{"formula": "CeSnGe", "sg": "Cmcm", "case": "(111) surface", "xc": "r²SCAN", "r2SCAN energy change on adsorption of H₂ without dissociation [eV]": -0.17}